Computed values

[PBE] WMoO6 (P4mm), neutral O vacancy (next to 1 W), 32-atom cell: calculated gap between the highest occupied and lowest unoccupied levels = 0.000 eV
[PBEsol+D3(BJ)] CdSnS3 (R-3, rhombohedral), Tl-for-Cd substitution (TlCd), 1 in every 6 substituted (remark: doubtful: the moment doesn't fit the electron count, so bands are partly filled on this k-mesh): calculated gap between the highest occupied and lowest unoccupied levels = 0.000 eV
[LDA] Ga2AlAs2Sb (P3m1, trigonal), neutral Sb self-interstitial (Sb_i), calculated in a cell of 24 atoms: calculated gap between the highest occupied and lowest unoccupied levels = 0.000 eV
[r²SCAN] Sn3PbSe4 (Pm-3m), Na substituting for Pb, 1 in 4: calculated gap between the highest occupied and lowest unoccupied levels = 0.000 eV
[PBE0@PBE] β-Si3N4, neutral Si self-interstitial (Si_i), calculated in a cell of 28 atoms: calculated gap between the highest occupied and lowest unoccupied levels = 2.583 eV
[PBEsol] Zn6S2Se3Te (P3m1, trigonal), neutral Zn-site vacancy (VZn) (site 5 of 6), calculated in a cell of 36 atoms: calculated gap between the highest occupied and lowest unoccupied levels = 0.000 eV
[PW91] In2GaPAs2 (P1): calculated gap between the highest occupied and lowest unoccupied levels = 0.000 eV
[TPSS] YSc3AlN5 (Cm, monoclinic), neutral N self-interstitial (N_i), calculated in a cell of 30 atoms (remark: doubtful: the moment doesn't fit the electron count, so bands are partly filled on this k-mesh): calculated gap between the highest occupied and lowest unoccupied levels = 0.000 eV